DFT results

HSE06-D3//r2SCAN+rVV10 run on fluorinated m-HfO₂(1̄11) (18.3 F/nm²) with adsorbed MoCl₅, associative (non-dissociative) adsorption at 0.76 nm⁻² (remark: not checked against measurements; the surface is metastable, as it has a lower form; a bond of the surface opens) finished: adsorption energy, negative when adsorption is favourable = -1.12 eV
HSE06 run on Pd5HgSe (P4/mmm), r2SCAN structure finished: ballistic conductance per unit area across the (001) plane = 0.241 ×10¹⁵ S/m², ballistic conductance per unit area across the (100) plane = 0.253 ×10¹⁵ S/m², ballistic conductance per unit area across the (110) plane = 0.258 ×10¹⁵ S/m², ballistic conductance per unit area across the (101) plane = 0.263 ×10¹⁵ S/m², ballistic conductance per unit area across the (111) plane = 0.258 ×10¹⁵ S/m²
scalar-relativistic Hartree-Fock run on an isolated pair of neutral Fe and Br atoms, lowest electronic state found, relative to the separate atoms (remark: not checked against measurements) finished: interaction energy at a separation of 1.2 Å = 47.10 eV, interaction energy at a separation of 1.3 Å = 30.81 eV, interaction energy at a separation of 1.4 Å = 20.15 eV, interaction energy at a separation of 1.5 Å = 13.01 eV, interaction energy at a separation of 1.6 Å = 7.862 eV, interaction energy at a separation of 1.8 Å = 1.726 eV
r2SCAN with HSE06 band edges run on A-type La₂O₃, boron interstitial (Bᵢ), using elemental reference phases for the atomic chemical potentials (remark: a lower state may be missing; not checked against measurements) finished: E_form (E_F at midgap) = -0.58 eV, ground-state defect charge for E_F − E_V = E_g/2 = 3 e
HSE06 run on α-quartz SiO2 (P3221), C on O's site, net spin 1 μB at charge +1 and 2 μB at charge 0, in a metastable form at charge 0 (remark: one charge is never the lowest (negative U); one vibration describes it poorly; from an extrapolated curve; such values missed their lab check) finished: mean number of phonons emitted (Huang–Rhys factor) on relaxing in charge state 0 from the charge +1 geometry = 160
r2SCAN+rVV10 run on a-SiCN:H with 39 at.% H (modeled as Si₃₆N₂₂C₂₈H₅₄), reaction Si-H + H2 → Si-H + H2 of one molecule with one Si-H bond, at one 1.46 Å bond picked for a low product, with the attacked Si bonded to 1 H and 3 N, and the leaving H to 1 Si, with the molecule beside it, before it reacts (remark: the glass is a bond-switching model) finished: Si(attacked)–H(leaving) distance = 1.46 Å, distance between the attacked Si and the attacking H of the molecule = 5.44 Å, distance between the attacking H of the molecule and the transferred H = 0.75 Å, d(H_leaving–H_transferred) = 5.63 Å
r2SCAN+rVV10//rev-vdW-DF2 run on reaction Ti(N(CH3)2)4(g) + 2 SiHCl3(g) → TiSi2(s) + 4 CH3NCH2(g) + 6 HCl(g) (remark: this method missed its lab check, putting depositions too far uphill) finished: E_elec(products) − E_elec(reactants) = 10.32 eV, Δ_rG at 200 °C, p_i = 1 bar for every gas = 4.94 eV, Δ_rG at 300 °C, p_i = 1 bar for every gas = 3.96 eV, Δ_rG at 400 °C, p_i = 1 bar for every gas = 2.99 eV
RPBE run on Mo (Im-3m), Al on Mo's site (remark: the same calculation in PBEsol missed its lab check) finished: diagonal component of the isotropic elastic dipole tensor, P_11 = P_22 = P_33 (positive for lattice expansion) = -1.9 eV
PBEsol on HSE06 geometries run on rock salt MgO, vacancy-hydrogen pair (Vac_Mg–Hᵢ), charge 0, spin 1/2, about C4v symmetry, nucleus: O with 5 Mg at 2.14 to 2.23 Å, with the most spin (remark: HSE06, which gave the structure, may spread the hole too far) finished: isotropic hyperfine parameter a for ¹⁷O = -21.1 MHz, A_dip(¹⁷O) (A∥ = A_iso + 2A_dip) = -66.8 MHz, ¹⁷O quadrupolar coupling constant C_Q = -7.82 MHz, Voronoi atomic spin population ρ = 0.458 electrons
r2SCAN+rVV10 on rescaled r2SCAN geometries run on Pd (Fm3̄m, No. 225), sulfur interstitial (Sᵢ), at 1 bar S₂, assuming no compound formation (remark: not checked against measurements; run without spin, though r2SCAN would give the crystal moments) finished: log₁₀ c_eq (dissolved S atoms per host atom, T = 800 °C) = -2.6
PBE0-D3(BJ)//ωB97X-D3(BJ) run on gas-phase dissociation GeMe(NH2)3 → GeMe(NH2)2 + NH2 (remark: not checked against measurements) finished: energy required to break the bond at T = 0 K = 3.60 eV
LDA run on wurtzite Al₀.₆₇Sc₀.₃₃N doped with 8.33% Y on the cation sites, (0001) epitaxial film, 0% biaxial strain, alloy modeled by one Al₂₈Sc₁₆Y₄N₄₈ SQS (remark: not checked against measurements) finished: static relative permittivity ε_r normal to c at constant strain = 10.47, ε_zz (static, z ∥ c) at constant strain = 14.87
a collision-limit estimate on PBE0-D3(BJ) with Lindemann falloff run on gas-phase reaction MoO2F → MoOF + O (remark: not checked against measurements) finished: log₁₀ k_ub (s⁻¹), upper bound at T = 300 °C and p(N₂) = 100 Pa = -39.6
r2SCAN+rVV10 run on Cr on N's site in free-standing monolayer h-BN (remark: depends on the cell's size; a lower bound, as the guest's own compounds aren't counted; not checked against measurements) finished: neutral defect formation energy (B-rich, Cr from bcc Cr) = 7.03 eV, neutral defect formation energy (N-rich, Cr from bcc Cr) = 9.72 eV
LAK on r2SCAN geometries run on N-substituted Si (Fd-3m, dopant site fraction 3.12%, dopant density 1.5×10²¹ cm⁻³), ordered neutral dopants, r2SCAN lattice parameters of the pristine host, site symmetry 3m, spin-orbit coupling neglected (remark: not checked against measurements; another form is close in energy, and other methods may prefer it) finished: spin magnetic moment per dopant atom = 1 μB, spin magnetic moment at the N site = 0.07 μB, magnetization on the sites adjacent to N = 0.25 μB
PBEsol run on Σ73 (830)[001] symmetric tilt grain boundary in fcc Ir (remark: not checked against measurements) finished: work of separation, W_sep = 5.09 J m-2
r2SCAN+rVV10 run on CH₄ on the hydroxylated (001) facet of anatase-phase TiO₂ carrying 4.7 terminal OH groups per nm², associative (non-dissociative) adsorption at 0.78 nm⁻² (remark: not checked against measurements; the real surface's reconstruction is left out) finished: adsorption energy, negative when adsorption is favourable = -0.19 eV
ωB97M-V//ωB97X-D3(BJ) run on gas-phase dissociation Cu(thd)⁻ → Cu⁻ + thd, thd: 2,2,6,6-tetramethyl-3,5-heptanedionato (remark: not checked against measurements) finished: fragmentation energy at 0 K = 2.78 eV
HSE06-D3(BJ)//r2SCAN+rVV10 run on hydroxyl-covered α-Al₂O₃(0001) surface bearing 15.3 bridging OH groups nm⁻², reaction O-H* + SiMe3(NMe2) → O-SiMe3* + HNMe2 (first ligand exchange), periodic surface cell, 1.37 nm² (remark: r2SCAN+rVV10 missed its lab check on barriers; a higher saddle may lie on the way; a lower path may exist; no saddle was found; the by-product is still bonded) finished: surface reaction barrier from the adsorbed reactant, E_act = 2.06 eV
HSE06-D3//r2SCAN+rVV10 run on WF₆ on defective single-layer MoS₂ (unsupported), with 1 in 16 S sites of the top S layer vacant, associative (non-dissociative) adsorption at 0.72 nm⁻² (remark: not checked against measurements) finished: adsorption energy, negative when adsorption is favourable = -0.51 eV
LAK on r2SCAN geometries run on amorphous In-Ga-Zn-O (In:Ga:Zn = 4:2:3), O atom (bonded to 1 In and 2 Ga; to 2 In and 2 Ga without the defect; 3.02 Å from the defect) at an O vacancy holding one H (charge +1; as H on metal; the missing O was bonded to 2 In and 1 Ga; nearest metals Ga at 1.7 Å, In at 2.2 Å, In at 2.3 Å, Zn at 2.7 Å and Zn at 3.5 Å) (remark: such values missed their lab check; a learned potential made the glass) finished: NQCC C_Q for ¹⁷O = 6.00 MHz
r2SCAN run on amorphous InGaZnO₄ (a-InGaZnO₄), In atom (neighbours O at 2.10, 2.11, 2.15, 2.20 and 2.27 Å; nearest metal Zn at 3.03 Å; 4.53 Å from the defect) at an O vacancy (charge +1; the missing O was bonded to 2 Ga and 1 Zn; nearest metals Ga at 1.7 Å, Zn at 1.9 Å, In at 2.8 Å, Ga at 2.8 Å and In at 3.4 Å) (remark: a learned potential made the glass; this form is never the stable one in HSE06) finished: s-projected atomic spin population (PAW sphere) = 0.004 electrons, p-orbital spin population in the atom's PAW sphere = 0.002 electrons, d-orbital spin population in the atom's PAW sphere = 0.001 electrons
rev-vdW-DF2 run on Ga on Se's site in free-standing monolayer 2H-MoSe2 (remark: a lower bound, as the guest's own compounds aren't counted; not checked against measurements) finished: E_f(q = 0), Mo-rich, μ_Ga = μ(solid Ga) = 2.17 eV, E_f(q = 0), Se-rich, μ_Ga = μ(solid Ga) = 3.09 eV
r2SCAN run on orthorhombic Pca2_1 ZrO₂:Ce with Ce on 6.25% of cation sites and the dopants put into adjacent cation planes in turn, the planes normal to the polar phase's c axis, at zero stress, Zr₃₀Ce₂O₆₄ supercell without domain walls, tensor axes: 1 long axis, 3 along P (P = 0 in fluorite) (remark: not checked against measurements) finished: elastic constant C11 = 340 GPa, elastic constant C22 = 381 GPa, elastic constant C33 = 373 GPa, elastic constant C23 = 128 GPa, elastic constant C13 = 102 GPa, elastic constant C12 = 135 GPa
ωB97M-V/C-PCM//B3LYP-D4 run on the aqueous cleavage of the Si-O bond of Si(OH)2F-OSi(OH)3 (a cluster model of SiO2) by acetic acid, 3 further explicit waters, etchant at 1 mol/L, associative path (remark: this method missed its lab check) finished: reactant-complex free energy at 25 °C, referenced to the free reactants = 5.5 kJ mol⁻¹, ΔG of TS1 for Si-O bond formation at 25 °C with respect to the separate reactants = 35.4 kJ mol⁻¹, Gibbs free energy of the first intermediate (adduct) relative to the separated reactants at 25 °C = 34.3 kJ mol⁻¹, ΔG(separated reactants → TS2) at 25 °C (H transfer) = 77.8 kJ mol⁻¹, relative free energy at 25 °C of the adduct formed as the second intermediate, with the sum of the isolated reactants set to zero = 71.1 kJ mol⁻¹, free energy of the third transition state (Si-O bond breaking) with respect to the isolated reactants at 25 °C = 78.0 kJ mol⁻¹
LC-ωPBE-D3(BJ)/SMD//B3LYP-D4 with no outer waters run on aqueous conversion of [In(HP2O7)(OH)(H2O)3]⁻ (octahedral, singlet, ligand bound by 2 phosphoryl O, protonated at phosphoryl O) to [In(H2P2O7)(OH)2(H2O)2]⁻ (octahedral, singlet, ligand bound by 2 phosphoryl O, protonated at phosphoryl O ×2), balanced by liquid water; ligand, in any protonation state: pyrophosphate (remark: not checked against measurements) finished: standard Gibbs free energy change at 25 °C = 0.5 kJ mol⁻¹
PBE0-D3(BJ) run on gaseous HfCl3(O2CH) finished: dipole moment of the molecule, μ = 3.10 D, ε_HOMO = -9.24 eV, calculated E_LUMO − E_HOMO = 6.98 eV, zero-point energy (ZPE) = 72.0 kJ mol⁻¹, standard entropy S° at 298 K = 421 J/(mol K), ω of the strongest IR band (harmonic) = 1605 cm⁻¹
rev-vdW-DF2 run on AlCl3F adsorbed on Al-terminated γ-TiAl(110) finished: net adsorbate charge (Bader partitioning of the electron density) = -2.02 e, work function change upon adsorption at one adsorbate per 1.37 nm² = 0.54 eV, wavenumber of the stiffest harmonic adsorbate mode = 420 cm⁻¹
optB88-vdW//rev-vdW-DF2 run on reaction Ru(dmpd)2(g) + 7 HCHO(g) → Ru(s) + 7 C2H2(g) + 7 CO(g) + 11 H2(g), dmpd: 2,4-dimethylpentadienyl (remark: this method missed its lab check, putting depositions too far uphill) finished: E_elec(products) − E_elec(reactants) = 19.64 eV, Δ_rG at 200 °C, p_i = 1 bar for every gas = 5.45 eV, Δ_rG at 300 °C, p_i = 1 bar for every gas = 3.04 eV, Δ_rG at 400 °C, p_i = 1 bar for every gas = 0.61 eV
B2GP-PLYP-D3(BJ)//ωB97X-D3(BJ) run on gas-phase dissociation Hf(OEt)3 → Hf(OEt)2 + OEt (remark: not checked against measurements; a structure keeps a stray imaginary mode) finished: energy required to break the bond at T = 0 K = 4.90 eV
LAK on r2SCAN geometries run on amorphous In-Ga-Zn-O (In:Ga:Zn = 3:1:2), O atom (bonded to 2 In and 1 Ga; 2.90 Å from the defect) at an O vacancy holding one H (charge +1; as H on metal; the missing O was bonded to 1 In, 1 Ga and 2 Zn; nearest metals Ga at 1.7 Å, In at 2.2 Å, Zn at 2.9 Å, Zn at 3.0 Å and Zn at 3.0 Å) (remark: such values missed their lab check; a learned potential made the glass; includes a lasting rearrangement of the glass) finished: NQCC C_Q for ¹⁷O = 5.34 MHz
r2SCAN run on excess Rh atom in non-crystalline TaB₂, relaxed from the largest voids, site-averaged (remark: a learned potential made the glass) finished: electrons lost by Rh at its resting site (Bader analysis) = -0.52 e, atomic volume of Rh at its relaxed site from Bader analysis = 14.2 Å3, magnetic moment of Rh at rest (not at a saddle point) = 0.0 μB, d_NN of Rh at its relaxed site = 2.08 Å